{"formula": "Cd-doped wurtzite ZnO with Cd on 33.3% of cation sites", "case": "unstressed, one Zn32Cd16O48 SQS, uniform polarity inversion across the flat-layer hexagonal state", "xc": "DFT (r2SCAN)", "remark": "not checked against measurements", "polarisation switching barrier [meV per formula unit]": 96.8, "energy of the switched state relative to the initial state, with the dopant sites unchanged [meV per formula unit]": 0.1, "½ΔP on switching, c-axis component [μC/cm2]": 77.0}
{"formula": "Mg-doped wurtzite ZnO with Mg on 16.7% of cation sites", "case": "(0001) thin film, +3% epitaxial strain, one Zn40Mg8O48 SQS supercell, lowest unconstrained path found for ferroelectric switching of 48 f.u.", "xc": "HSE06 on r2SCAN+rVV10 geometries", "remark": "not checked against measurements", "polarisation switching barrier [meV per formula unit]": 48.3}
{"formula": "Ga-doped wurtzite Al0.75Sc0.25N with Ga on 16.7% of cation sites", "case": "(0001) film, 0% biaxial strain, Al28Sc12Ga8N48 SQS cell, homogeneous polarization switching via the h-BN-like structure", "xc": "DFT (r2SCAN)", "remark": "not checked against measurements", "polarisation switching barrier [meV per formula unit]": 339.0, "energy of the switched state relative to the initial state, with the dopant sites unchanged [meV per formula unit]": 4.7}
{"formula": "wurtzite GaN with Y on 16.7% of the cation sites", "case": "(0001) film at 0% biaxial strain, one quasi-random Ga40Y8N48 cell, lowest unconstrained path found for polarization reversal in 48 formula units", "xc": "HSE06 on r2SCAN+rVV10 geometries", "remark": "not checked against measurements", "polarisation switching barrier [meV per formula unit]": 87.5}
{"formula": "wurtzite AlN with Sc on 25% of the cation sites", "case": "(0001) film at 0% biaxial strain, one quasi-random Al36Sc12N48 cell, lowest unconstrained path found for polarization reversal in 48 formula units", "xc": "DFT (PBEsol)", "remark": "not checked against measurements", "polarisation switching barrier [meV per formula unit]": 73.4}
{"formula": "o-ZrO2 (Pca2₁, polar)", "case": "(111)-oriented film under 0% epitaxial (biaxial) strain, coherent switching in which polar and spacer layers interchange", "xc": "DFT (PBEsol)", "remark": "not checked against measurements", "polarisation switching barrier [meV per formula unit]": 42.0, "½ΔP on switching, c-axis component [μC/cm2]": 54.5}